{"compound": "CaIrPtSi2", "space_group": "P4/nmm", "system": "(100) surface, 4.1 Å film", "method": "PBEsol", "density of states within about 0.2 eV of the Fermi level [states/eV per atom]": 0.335}
{"compound": "Ru3Co2Ni", "space_group": "P3m1", "method": "PBEsol", "elastic constant C13 [GPa]": 153.4, "elastic constant C33 [GPa]": 495.7, "elastic constant C44 [GPa]": 119.8, "largest spin moment on one atom [μB]": 1.745, "Poisson's ratio (Hill average)": 0.277, "longitudinal speed of sound in a polycrystal [km/s]": 6.534}
{"compound": "Ni₃Si(100) surface", "space_group": "I4/mmm", "system": "3.5 Å thick", "method": "TASK", "density of states within about 0.2 eV of the Fermi level [states/eV per atom]": 0.796}
{"compound": "VSn₄S₃Se₇", "space_group": "P3m1", "system": "indium atom occupying a tin lattice site (site 2 of 4), substituted fraction x = 1/12", "method": "rVV10", "remark": "doubtful: the cells may differ in a second way, such as a distortion that only some of them made, so their differences needn't come from the stated change", "net spin moment of the cell [μB]": 3.35}
{"compound": "Al₆P₂As₃Sb", "space_group": "Pmm2", "system": "neutral phosphorus monovacancy (site 2 of 2), cell size N_atoms = 24", "method": "r2SCAN", "mean outward shift of the defect site's first shell of neighbours [Å]": -0.092, "largest shift of a host atom [Å]": 0.737}
{"compound": "Rb2AgRhCl6", "system": "(10-10) film, about 12 Å thick (on the ordered crystal's own axes), with Cs for the outermost Rb", "method": "mBEEF", "ionization energy [eV]": 5.2}
{"compound": "Ga₃Al₂As₅", "space_group": "I4̄m2", "method": "HSE06", "theoretical widest gap near the Fermi level [eV]": 1.842, "theoretical gap between filled and empty levels [eV]": 1.842, "experiment": "Al0.40Ga0.60As (alloy, F-43m): band gap 1.92 eV (film, 296 K, band-edge photoluminescence peak energy, composition by AES)"}
{"compound": "Co₄NiSi₅", "space_group": "P4/m", "method": "PBEsol", "density of states within about 0.4 eV of the Fermi level [states/eV per atom]": 0.571, "spin polarisation near the Fermi level [%]": -3.46, "largest spin moment on one atom [μB]": 0.140}
{"compound": "Sr2Cu", "space_group": "I4/mcm", "system": "(101) surface, 10.3 Å film", "method": "PBEsol", "density of states within about 0.2 eV of the Fermi level [states/eV per atom]": 0.825}
{"compound": "B₄AlP₃As₂", "space_group": "Imm2", "method": "PBEsol", "volume [Å³/atom]": 14}
{"compound": "GeTe", "system": "sheet", "method": "PBEsol", "density of states within about 0.4 eV of the Fermi level [states/eV per atom]": 0.001}
{"compound": "Zn3GaO4", "space_group": "I-42m", "system": "neutral H interstitial, 32-atom cell", "method": "PBEsol", "density of states within about 0.4 eV of the Fermi level [states/eV per atom]": 0.094}